First-principles data

Within PBEsol, LiAgCu intermetallic (P3m1) (fixed PdAgCu cell) is found to have an ab-plane ρ × λ of 7.452 10⁻¹⁶ Ω m² and a ρλ along the c-axis of 16.29 10⁻¹⁶ Ω m².
Within PBEsol, Sr3MgAg2 intermetallic (P4/mmm) is found to have an ab-plane ρ × λ of 12.42 10⁻¹⁶ Ω m², a ρλ along the c-axis of 14.09 10⁻¹⁶ Ω m², a VRH Poisson's ratio of 0.268, a polycrystalline longitudinal sound velocity of 3.229 km/s, a transverse sound velocity v_t of the polycrystalline aggregate of 1.819 km/s and a Debye temperature Θ_D from the average sound velocity of 192.7 K.
lanthanum copper nickel phosphide (LaCuNiP2) (I-4m2) was studied in PBEsol, where its ab-plane ρ × λ equals 14.09 10⁻¹⁶ Ω m², its ρλ along the c-axis equals 11.61 10⁻¹⁶ Ω m², its VRH Poisson's ratio equals 0.317, its polycrystalline longitudinal sound velocity equals 5.040 km/s, its transverse sound velocity v_t of the polycrystalline aggregate equals 2.607 km/s and its Debye temperature Θ_D from the average sound velocity equals 346.5 K.
WIr intermetallic (I4_1/amd) was studied in r2SCAN, where its ab-plane ρ × λ equals 8.266 10⁻¹⁶ Ω m² and its ρλ along the c-axis equals 5.604 10⁻¹⁶ Ω m².